Calculations on Zr2PI2 (space group P-3m1) with r²SCAN+rVV10 yield a volume of 26.6 Å³ per atom.
Calculations on Bi4Re2O13 (space group P1) with r²SCAN+rVV10 yield a volume of 16.6 Å³ per atom.
With r²SCAN, we obtain for potassium triselenide (K2Se3) (space group Cmc21) an electronic permittivity of 5.39, a lowest optical vibration at Γ of 50 cm⁻¹ and a highest vibration at Γ, with the longitudinal shift of 253 cm⁻¹.
With r²SCAN, we obtain for Mg2NiPdSb2 (space group R3m) a resistivity at 300 K of 11.3 μΩ cm.
Calculations on Ca4SnSeS4 (space group I4/m) with r²SCAN yield a net moment of 0.00 μB per atom.
Calculations on Ba2TiSnO6 (space group R-3m) with r²SCAN yield a net moment of 0.00 μB per atom.
With anisotropic Eliashberg theory in PBEsol, we obtain for La5Mg (space group Cmmm) a superconducting temperature by anisotropic Eliashberg theory of 7.8 K.
Calculations on LiBeB2N3 (space group Cmcm) with r²SCAN+rVV10 yield a density of 2.13 g/cm³, an energy above competing phases of 12 meV/atom and a cohesive energy of 5.88 eV/atom.